According to CHGNet 0.3.0 (machine-learned potential), Ir2GaHf in Fm-3m (on the lattice of HfMnIr2) has a single-crystal elastic constant C11 of 197.2 GPa, a single-crystal elastic constant C12 of 226.6 GPa and a single-crystal elastic constant C44 of -95.73 GPa.

At the TPSS level, MgB2GeO6 in R-3 (+4.5% shear strain between [1-100] and [0001]) shows a reciprocal of the direction-averaged inverse hole effective mass of 1.506 mₑ, an energy difference ΔE with respect to the unstrained lattice of 3.994 meV/atom and a shear component of the stress tensor of 3.180 GPa.

At the TASK level, Zn3MgSe2Te2 in Pmm2 shows a reciprocal of the direction-averaged inverse hole effective mass of 0.430 mₑ.

At the MS1 level, PdFeCo2 in P4/nmm shows a net magnetization of 1.69 Bohr magnetons per atom.

According to B1WC, Zn2KCsAs2 in P-3m1 has a volume of 27.8 A^3/atom.

At the r2SCAN+rVV10 level, Ag6Cu2Zn in Fmmm shows a volume of 15.3 A^3/atom.

At the r2SCAN level, calcium monotelluride in Pm-3m shows a computed E_g^dir of 0.261 eV.

At the PET-OMAD-S (machine-learned potential) level, SnInCu in P4mm shows a bulk elastic modulus of 57 GPa.